We ran MACE-MPA-0 (machine-learned potential) on C3 Cr5 Ga2 (R-3m, no. 166) and found that its heat of formation is -0.14 eV atom⁻¹. When Pd2 Sc1 (Fd-3m, no. 227) is calculated with PET-OMat-S (machine-learned potential), the volume per atom is 17.6 Å³ per atom.